Relaxed structures from a DFT study of Ti(N(CH3)2)2Cl2 adsorbed on Al-terminated Al3Ti(110) precovered with 8.6 C per nm²

They can include metastable forms and reference structures, such as a clean host or a free molecule. Learned potentials proposed many of the starting structures, and made any amorphous part.

A slab (Al66C16Cl2H12N2Ti19), relaxed in rev-vdW-DF2 with the first 48 atoms held:
117
Lattice="10.842 0 0 -2.7105 12.9145 0 0 0 27.5" pbc="T T F"
Al 1.355 2.152 6
Al 4.066 2.152 6
Al 6.776 2.152 6
Al 9.487 2.152 6
Al -1.355 6.457 6
Al 1.355 6.457 6
Al 4.066 6.457 6
Al 6.776 6.457 6
Al -1.355 10.762 6
Al 1.355 10.762 6
Al 4.066 10.762 6
Al 6.776 10.762 6
Al 0 0 7.355
Ti 2.711 0 7.355
Al 5.421 0 7.355
Ti 8.132 0 7.355
Ti 0 4.305 7.355
Al 2.71 4.305 7.355
Ti 5.421 4.305 7.355
Al 8.132 4.305 7.355
Al 0 8.61 7.355
Ti 2.711 8.61 7.355
Al 5.421 8.61 7.355
Ti 8.131 8.61 7.355
Al 1.355 2.152 8.71
Al 4.066 2.152 8.71
Al 6.776 2.152 8.71
Al 9.487 2.152 8.71
Al -1.355 6.457 8.71
Al 1.355 6.457 8.71
Al 4.066 6.457 8.71
Al 6.776 6.457 8.71
Al -1.355 10.762 8.71
Al 1.355 10.762 8.71
Al 4.066 10.762 8.71
Al 6.776 10.762 8.71
Ti 0 0 10.066
Al 2.711 0 10.066
Ti 5.421 0 10.066
Al 8.132 0 10.066
Al 0 4.305 10.066
Ti 2.71 4.305 10.066
Al 5.421 4.305 10.066
Ti 8.132 4.305 10.066
Ti 0 8.61 10.066
Al 2.711 8.61 10.066
Ti 5.421 8.61 10.066
Al 8.131 8.61 10.066
Al 4.006 10.735 11.301
Al -1.43 10.796 11.314
Al 1.279 10.801 11.293
Al 1.366 2.102 11.415
Al 4.055 2.095 11.402
Al 4.047 6.478 11.396
Al 6.759 10.774 11.386
Al 6.758 2.108 11.463
C 9.49 4.353 11.544
Al 6.746 6.439 11.488
Al 1.377 6.46 11.475
Al 9.466 2.082 11.571
Al -1.32 6.635 11.593
Al 5.107 8.613 12.709
Ti 2.447 8.927 12.739
Ti 5.265 12.551 12.744
Al 2.8 4.137 12.817
Ti 5.492 4.286 12.802
Al 10.65 0.109 12.887
Ti 0.185 4.248 12.876
Ti 7.917 8.827 12.92
Ti 0.107 12.661 12.891
Al -0.206 9.224 13.139
Al 8.312 4.112 13.187
C 4.095 10.254 13.334
C 1.133 10.852 13.368
C 7.013 11.258 13.426
C 6.955 5.527 13.473
C -1.457 7.647 13.47
Al 5.081 1.657 13.814
Al 2.716 6.606 13.921
C 6.615 0.407 14.018
Al 2.878 11.653 13.999
Al 0.097 6.613 14.074
C 1.34 0.066 14.156
C 3.982 5.152 14.298
Al 5.459 6.486 14.296
Al 7.99 1.761 14.351
Al 1.502 2.035 14.393
C 1.438 8.067 14.383
Al -2.016 11.126 14.352
C -1.004 4.928 14.477
C 6.23 8.363 14.467
Al 5.661 10.376 14.514
Al 8.373 6.363 14.588
Al 10.022 3.115 15.257
Al 3.78 3.415 15.266
Al 1.477 9.858 15.3
H 3.683 7.579 16.349
Ti 6.828 8.493 16.313
N 8.077 6.739 16.472
Cl -2.055 10.126 16.476
H 6.451 5.345 16.594
H -0.874 7.718 16.694
Cl 5.599 10.816 16.681
H 8.052 4.671 17.006
C 7.408 5.567 17.09
H -0.902 6.003 17.207
C 9.362 6.944 17.186
C 4.017 7.685 17.391
N 5.446 7.882 17.448
H 3.483 8.556 17.823
H 3.708 6.779 17.95
H 7.204 5.745 18.159
H 9.187 7.26 18.231
C 5.932 8.118 18.798
H 7.016 8.362 18.799
H 5.41 8.972 19.271
H 5.807 7.228 19.443

A slab (Al66C16Cl2H12N2Ti19, net moment 0.4 μB), relaxed in rev-vdW-DF2 with the first 48 atoms held:
117
Lattice="10.842 0 0 -2.7105 12.9145 0 0 0 27.5" pbc="T T F"
Al 1.355 2.152 6
Al 4.066 2.152 6
Al 6.776 2.152 6
Al 9.487 2.152 6
Al -1.355 6.457 6
Al 1.355 6.457 6
Al 4.066 6.457 6
Al 6.776 6.457 6
Al -1.355 10.762 6
Al 1.355 10.762 6
Al 4.066 10.762 6
Al 6.776 10.762 6
Al 0 0 7.355
Ti 2.711 0 7.355
Al 5.421 0 7.355
Ti 8.132 0 7.355
Ti 0 4.305 7.355
Al 2.71 4.305 7.355
Ti 5.421 4.305 7.355
Al 8.132 4.305 7.355
Al 0 8.61 7.355
Ti 2.711 8.61 7.355
Al 5.421 8.61 7.355
Ti 8.131 8.61 7.355
Al 1.355 2.152 8.71
Al 4.066 2.152 8.71
Al 6.776 2.152 8.71
Al 9.487 2.152 8.71
Al -1.355 6.457 8.71
Al 1.355 6.457 8.71
Al 4.066 6.457 8.71
Al 6.776 6.457 8.71
Al -1.355 10.762 8.71
Al 1.355 10.762 8.71
Al 4.066 10.762 8.71
Al 6.776 10.762 8.71
Ti 0 0 10.066
Al 2.711 0 10.066
Ti 5.421 0 10.066
Al 8.132 0 10.066
Al 0 4.305 10.066
Ti 2.71 4.305 10.066
Al 5.421 4.305 10.066
Ti 8.132 4.305 10.066
Ti 0 8.61 10.066
Al 2.711 8.61 10.066
Ti 5.421 8.61 10.066
Al 8.131 8.61 10.066
Al 4.011 2.167 11.275
Al 6.814 2.191 11.337
Al 1.252 2.087 11.45
Al 9.464 2.082 11.426
Al 1.355 6.469 11.371
Al 4.013 6.452 11.416
Al -1.304 10.785 11.355
Al 6.759 10.808 11.354
C 9.438 4.436 11.54
Al 6.714 6.312 11.528
Al -1.363 6.578 11.527
Al 4.097 10.72 11.485
Al 1.399 10.818 11.454
Ti 2.841 0.06 12.701
Ti 5.402 4.116 12.811
Ti 0.164 4.305 12.841
Al 5.28 8.394 12.752
Ti 2.633 8.677 12.803
Al -0.064 8.775 12.828
Al 5.445 0.622 12.871
Ti 7.991 8.959 12.869
Ti 5.622 12.77 12.963
Al 2.701 3.616 13.109
Al 8.177 3.936 13.101
Al -2.582 12.774 13.101
C 7.019 11.178 13.35
C 3.826 1.846 13.356
C -1.477 7.472 13.381
C 6.823 5.374 13.509
C 4.137 9.889 13.493
C 0.955 2.748 13.818
Al 2.448 6.165 13.807
Al 9.838 2.148 14.14
C 6.74 0.045 14.245
C 3.887 4.783 14.241
Al -0.052 6.53 14.335
C 1.386 7.966 14.275
Al -1.161 10.75 14.349
C -0.983 12.642 14.317
Al 7.905 6.734 14.372
C 6.435 8.153 14.44
Al 3.008 11.281 14.351
Al 5.835 10.188 14.531
Al 5.258 6.222 14.56
Al 2.179 1.543 14.828
Al 6.984 1.934 14.821
Al 4.381 2.918 15.142
Al 1.135 9.697 15.237
H 3.602 8.044 16.189
N 5.942 10.272 16.447
N 5.132 6.587 16.485
Ti 6.489 8.191 16.508
H 8.068 10.501 16.541
Cl 8.467 6.676 16.588
H 7.163 12.033 16.561
H 3.015 6.455 16.733
C 3.833 7.192 16.851
H 3.857 10.226 16.881
C 7.15 10.988 16.922
H 6.322 4.924 17.083
H 4.627 11.819 17.09
C 4.774 10.732 17.223
H 4.555 4.713 17.295
C 5.392 5.433 17.371
H 3.845 7.535 17.9
H 7.195 10.972 18.022
H 4.916 10.511 18.293
H 5.479 5.758 18.42
Cl 6.54 8.322 18.835

A slab (Al66C16Cl2H12N2Ti19, net moment 0.4 μB), relaxed in rev-vdW-DF2 with the first 48 atoms held:
117
Lattice="10.842 0 0 -2.7105 12.9145 0 0 0 27.5" pbc="T T F"
Al 1.355 2.152 6
Al 4.066 2.152 6
Al 6.776 2.152 6
Al 9.487 2.152 6
Al -1.355 6.457 6
Al 1.355 6.457 6
Al 4.066 6.457 6
Al 6.776 6.457 6
Al -1.355 10.762 6
Al 1.355 10.762 6
Al 4.066 10.762 6
Al 6.776 10.762 6
Al 0 0 7.355
Ti 2.711 0 7.355
Al 5.421 0 7.355
Ti 8.132 0 7.355
Ti 0 4.305 7.355
Al 2.71 4.305 7.355
Ti 5.421 4.305 7.355
Al 8.132 4.305 7.355
Al 0 8.61 7.355
Ti 2.711 8.61 7.355
Al 5.421 8.61 7.355
Ti 8.131 8.61 7.355
Al 1.355 2.152 8.71
Al 4.066 2.152 8.71
Al 6.776 2.152 8.71
Al 9.487 2.152 8.71
Al -1.355 6.457 8.71
Al 1.355 6.457 8.71
Al 4.066 6.457 8.71
Al 6.776 6.457 8.71
Al -1.355 10.762 8.71
Al 1.355 10.762 8.71
Al 4.066 10.762 8.71
Al 6.776 10.762 8.71
Ti 0 0 10.066
Al 2.711 0 10.066
Ti 5.421 0 10.066
Al 8.132 0 10.066
Al 0 4.305 10.066
Ti 2.71 4.305 10.066
Al 5.421 4.305 10.066
Ti 8.132 4.305 10.066
Ti 0 8.61 10.066
Al 2.711 8.61 10.066
Ti 5.421 8.61 10.066
Al 8.131 8.61 10.066
Al 4 2.169 11.273
Al 6.81 2.192 11.332
Al -1.304 10.778 11.338
Al 1.252 2.104 11.44
Al 9.458 2.07 11.433
Al 1.356 6.481 11.377
Al 4.009 6.452 11.413
Al 1.406 10.819 11.437
Al 6.792 10.809 11.393
C 9.438 4.436 11.538
Al 6.71 6.317 11.533
Al -1.364 6.572 11.513
Al 4.117 10.727 11.481
Ti 2.843 0.042 12.698
Ti 5.386 4.117 12.807
Al 5.254 8.396 12.759
Ti 2.612 8.716 12.818
Al -0.103 8.793 12.834
Ti 7.979 8.852 12.806
Al 5.44 0.651 12.878
Ti 0.144 4.337 12.866
Ti 5.603 12.748 12.983
Al 2.686 3.636 13.098
Al 8.159 3.928 13.08
Al -2.597 12.873 13.054
C 3.809 1.857 13.35
C -1.473 7.424 13.38
C 7.185 11.134 13.421
C 6.811 5.356 13.516
C 4.166 9.941 13.491
C 0.934 2.758 13.803
Al 2.441 6.202 13.811
C 6.736 0.067 14.249
Al 9.812 2.169 14.164
C 3.867 4.795 14.236
C 1.345 8.059 14.282
Al -1.481 10.786 14.261
Al 2.992 11.302 14.341
C -0.998 12.642 14.288
Al -0.034 6.574 14.387
Al 7.902 6.703 14.383
C 6.431 8.127 14.438
Al 5.883 10.172 14.527
Al 5.249 6.218 14.562
Al 2.163 1.543 14.801
Al 6.979 1.952 14.832
Al 4.355 2.928 15.138
Al 0.998 9.826 15.193
H 3.547 7.995 16.208
N 5.934 10.243 16.449
N 5.106 6.565 16.493
Ti 6.459 8.161 16.513
Cl 8.46 6.668 16.596
H 8.057 10.465 16.629
H 7.154 12.001 16.603
H 2.994 6.39 16.744
H 3.837 10.187 16.806
C 3.796 7.144 16.863
C 7.125 10.957 16.968
H 6.319 4.912 17.071
H 4.592 11.781 17.056
C 4.738 10.693 17.185
H 4.557 4.675 17.288
C 5.385 5.407 17.367
H 3.804 7.48 17.915
H 7.13 10.946 18.068
H 4.841 10.466 18.259
H 5.471 5.724 18.419
Cl 6.511 8.294 18.84

A slab (Al66C16Cl2H12N2Ti19), relaxed in rev-vdW-DF2 with the first 48 atoms held:
117
Lattice="10.842 0 0 -2.7105 12.9145 0 0 0 27.5" pbc="T T F"
Al 1.355 2.152 6
Al 4.066 2.152 6
Al 6.776 2.152 6
Al 9.487 2.152 6
Al -1.355 6.457 6
Al 1.355 6.457 6
Al 4.066 6.457 6
Al 6.776 6.457 6
Al -1.355 10.762 6
Al 1.355 10.762 6
Al 4.066 10.762 6
Al 6.776 10.762 6
Al 0 0 7.355
Ti 2.711 0 7.355
Al 5.421 0 7.355
Ti 8.132 0 7.355
Ti 0 4.305 7.355
Al 2.71 4.305 7.355
Ti 5.421 4.305 7.355
Al 8.132 4.305 7.355
Al 0 8.61 7.355
Ti 2.711 8.61 7.355
Al 5.421 8.61 7.355
Ti 8.131 8.61 7.355
Al 1.355 2.152 8.71
Al 4.066 2.152 8.71
Al 6.776 2.152 8.71
Al 9.487 2.152 8.71
Al -1.355 6.457 8.71
Al 1.355 6.457 8.71
Al 4.066 6.457 8.71
Al 6.776 6.457 8.71
Al -1.355 10.762 8.71
Al 1.355 10.762 8.71
Al 4.066 10.762 8.71
Al 6.776 10.762 8.71
Ti 0 0 10.066
Al 2.711 0 10.066
Ti 5.421 0 10.066
Al 8.132 0 10.066
Al 0 4.305 10.066
Ti 2.71 4.305 10.066
Al 5.421 4.305 10.066
Ti 8.132 4.305 10.066
Ti 0 8.61 10.066
Al 2.711 8.61 10.066
Ti 5.421 8.61 10.066
Al 8.131 8.61 10.066
Al 3.981 2.147 11.266
Al 6.847 2.193 11.325
Al -1.419 10.785 11.307
Al 1.293 2.121 11.359
Al 1.359 6.425 11.447
Al 4.008 6.45 11.44
Al 1.316 10.802 11.375
Al 4.029 10.753 11.423
Al 6.717 10.82 11.404
Al 9.505 2.069 11.504
Al 6.728 6.366 11.485
C 9.479 4.439 11.556
Al -1.328 6.611 11.592
Ti 5.404 4.104 12.738
Al 5.177 8.516 12.682
Al 10.757 0.03 12.83
Ti 2.463 8.776 12.798
Ti 7.937 8.88 12.825
Al 5.38 0.85 12.946
Al 2.755 3.872 12.885
Ti 0.133 4.134 12.914
Ti 0.138 12.782 12.893
Ti 5.38 12.764 12.949
Al 8.175 3.981 13.07
Al -0.216 9.15 13.117
C 3.704 1.938 13.387
C 6.867 5.419 13.429
C 4.074 9.997 13.422
C 6.987 11.249 13.445
C -1.499 7.583 13.453
C 1.12 10.734 13.458
Al 2.471 6.217 13.995
Al -0.033 6.511 14.139
Al 5.267 6.332 14.165
Al 2.899 11.342 14.236
C -1.323 12.876 14.203
C 6.588 0.103 14.285
Al 1.623 1.927 14.332
Al 9.558 2.114 14.28
C 3.945 4.876 14.291
C 1.426 7.901 14.371
Al -2.007 11.047 14.379
Al 7.935 6.689 14.453
C 6.301 8.183 14.478
Al 5.685 10.271 14.499
Al 6.909 1.941 14.957
Al 4.283 2.996 15.089
Al 1.325 9.654 15.33
N 8.092 6.656 16.385
H 3.66 7.42 16.354
Ti 6.765 8.385 16.379
H 6.502 5.225 16.523
H -0.883 7.683 16.547
Cl 8.708 10.043 16.526
H 8.142 4.55 16.724
Cl 5.515 10.612 16.696
H -0.804 5.914 16.849
C 7.497 5.42 16.948
C -1.413 6.828 16.988
C 3.998 7.401 17.4
N 5.416 7.66 17.479
H 3.739 6.416 17.834
H 3.427 8.18 17.944
H 7.393 5.497 18.044
H 9.348 7.008 18.076
C 5.905 7.816 18.839
H 6.979 8.101 18.847
H 5.824 6.874 19.414
H 5.355 8.609 19.381

A slab (Al66C16Cl2H12N2Ti19), relaxed in rev-vdW-DF2 with the first 48 atoms held:
117
Lattice="10.842 0 0 -2.7105 12.9145 0 0 0 27.5" pbc="T T F"
Al 1.355 2.152 6
Al 4.066 2.152 6
Al 6.776 2.152 6
Al 9.487 2.152 6
Al -1.355 6.457 6
Al 1.355 6.457 6
Al 4.066 6.457 6
Al 6.776 6.457 6
Al -1.355 10.762 6
Al 1.355 10.762 6
Al 4.066 10.762 6
Al 6.776 10.762 6
Al 0 0 7.355
Ti 2.711 0 7.355
Al 5.421 0 7.355
Ti 8.132 0 7.355
Ti 0 4.305 7.355
Al 2.71 4.305 7.355
Ti 5.421 4.305 7.355
Al 8.132 4.305 7.355
Al 0 8.61 7.355
Ti 2.711 8.61 7.355
Al 5.421 8.61 7.355
Ti 8.131 8.61 7.355
Al 1.355 2.152 8.71
Al 4.066 2.152 8.71
Al 6.776 2.152 8.71
Al 9.487 2.152 8.71
Al -1.355 6.457 8.71
Al 1.355 6.457 8.71
Al 4.066 6.457 8.71
Al 6.776 6.457 8.71
Al -1.355 10.762 8.71
Al 1.355 10.762 8.71
Al 4.066 10.762 8.71
Al 6.776 10.762 8.71
Ti 0 0 10.066
Al 2.711 0 10.066
Ti 5.421 0 10.066
Al 8.132 0 10.066
Al 0 4.305 10.066
Ti 2.71 4.305 10.066
Al 5.421 4.305 10.066
Ti 8.132 4.305 10.066
Ti 0 8.61 10.066
Al 2.711 8.61 10.066
Ti 5.421 8.61 10.066
Al 8.131 8.61 10.066
Al 1.293 2.131 11.327
Al 4.1 2.156 11.314
Al 4.036 10.661 11.278
Al 6.815 10.726 11.324
Al 4.015 6.453 11.353
Al -1.37 10.856 11.356
Al 1.276 10.882 11.396
Al 9.44 2.063 11.513
Al 6.703 6.375 11.539
Al -1.365 6.526 11.529
Al 1.347 6.454 11.457
C 9.474 4.302 11.563
Al 6.744 1.894 11.752
Al 2.776 4.162 12.639
Ti 5.43 4.288 12.828
Al 5.059 8.467 12.768
Ti 2.499 8.9 12.754
Ti 5.292 12.346 12.783
Ti 2.515 0.43 12.944
Ti 0.186 4.128 12.94
Al -0.209 8.924 12.855
Ti 7.789 8.801 12.98
Al 7.877 12.884 13.101
Al 8.289 3.986 13.226
C 1.68 2.57 13.282
C -1.532 7.515 13.347
C 4.159 10.33 13.328
C 7.267 10.932 13.372
C 6.888 5.386 13.608
Al 2.687 11.717 13.635
C 6.617 0.521 13.657
Al 2.647 6.586 13.846
Al 5.001 1.615 13.868
Al 0.034 6.552 14.105
C 3.847 5.034 14.156
Al 8.29 1.535 14.274
C 1.345 8.104 14.316
Al -1.568 10.913 14.258
C -1.413 12.84 14.415
Al 8.348 6.316 14.538
C 6.183 8.189 14.451
Al 5.811 10.216 14.514
C 9.812 4.872 14.55
Al 5.398 6.283 14.63
Al 1.211 1.777 15.056
Al 3.493 3.283 15.14
Al 0.974 9.935 15.136
Al 9.853 3.176 15.533
H 3.543 7.777 16.399
N 5.844 10.341 16.414
Ti 6.416 8.267 16.482
H 3.73 10.093 16.512
N 5.249 6.499 16.555
Cl 8.52 7.184 16.682
H 7.904 10.788 16.745
H 6.838 12.212 16.703
H 3.174 6.09 16.835
H 4.299 11.748 16.827
H 6.68 4.999 17.044
C 3.897 6.913 16.989
C 4.529 10.68 16.995
C 6.905 11.159 17.036
H 4.977 4.546 17.335
C 5.709 5.375 17.394
H 3.903 7.192 18.055
H 4.521 10.472 18.077
H 6.83 11.11 18.133
H 5.805 5.685 18.447
Cl 6.256 8.441 18.816

A slab (Al66C12Ti18), relaxed in rev-vdW-DF2 with the first 48 atoms held:
96
Lattice="10.842 0 0 -2.7105 12.9145 0 0 0 27.5" pbc="T T F"
Al 1.355 2.152 6
Al 4.066 2.152 6
Al 6.776 2.152 6
Al 9.487 2.152 6
Al -1.355 6.457 6
Al 1.355 6.457 6
Al 4.066 6.457 6
Al 6.776 6.457 6
Al -1.355 10.762 6
Al 1.355 10.762 6
Al 4.066 10.762 6
Al 6.776 10.762 6
Al 0 0 7.355
Ti 2.711 0 7.355
Al 5.421 0 7.355
Ti 8.132 0 7.355
Ti 0 4.305 7.355
Al 2.71 4.305 7.355
Ti 5.421 4.305 7.355
Al 8.132 4.305 7.355
Al 0 8.61 7.355
Ti 2.711 8.61 7.355
Al 5.421 8.61 7.355
Ti 8.131 8.61 7.355
Al 1.355 2.152 8.71
Al 4.066 2.152 8.71
Al 6.776 2.152 8.71
Al 9.487 2.152 8.71
Al -1.355 6.457 8.71
Al 1.355 6.457 8.71
Al 4.066 6.457 8.71
Al 6.776 6.457 8.71
Al -1.355 10.762 8.71
Al 1.355 10.762 8.71
Al 4.066 10.762 8.71
Al 6.776 10.762 8.71
Ti 0 0 10.066
Al 2.711 0 10.066
Ti 5.421 0 10.066
Al 8.132 0 10.066
Al 0 4.305 10.066
Ti 2.71 4.305 10.066
Al 5.421 4.305 10.066
Ti 8.132 4.305 10.066
Ti 0 8.61 10.066
Al 2.711 8.61 10.066
Ti 5.421 8.61 10.066
Al 8.131 8.61 10.066
Al 3.989 2.18 11.273
Al 6.807 2.17 11.329
Al -1.318 10.783 11.346
Al 9.459 2.04 11.431
Al 4.001 6.444 11.436
Al 1.367 6.498 11.393
Al 6.796 10.8 11.414
Al 1.252 2.126 11.469
C 9.448 4.462 11.53
Al 6.716 6.332 11.488
Al -1.356 6.575 11.529
Al 1.387 10.834 11.455
Al 4.097 10.768 11.464
Ti 2.823 0.088 12.691
Al 5.234 8.471 12.656
Ti 5.399 4.086 12.776
Ti 2.593 8.75 12.828
Ti 7.961 8.789 12.758
Al 5.411 0.641 12.892
Ti 0.145 4.381 12.881
Al -0.104 8.836 12.882
Al 8.175 3.904 13.047
Ti 5.557 12.708 13.033
Al 2.711 3.734 13.093
Al -2.614 12.849 13.063
C 3.84 1.94 13.356
C 6.859 5.339 13.404
C -1.475 7.465 13.392
C 4.203 10.014 13.457
C 7.299 11.046 13.508
C 0.958 2.804 13.787
Al 2.375 6.256 13.91
Al 9.838 2.174 14.154
Al 5.281 6.315 14.237
C 6.714 0.126 14.278
C 3.889 4.902 14.32
C 1.343 8.085 14.32
C 6.39 8.064 14.338
Al -1.483 10.827 14.316
C -0.993 12.694 14.289
Al 7.879 6.702 14.413
Al -0.12 6.624 14.52
Al 5.95 10.004 14.505
Al 3.101 11.305 14.489
Al 2.2 1.601 14.78
Al 6.948 2.022 14.805
Al 4.36 3.05 15.187
Al 1.019 9.88 15.185
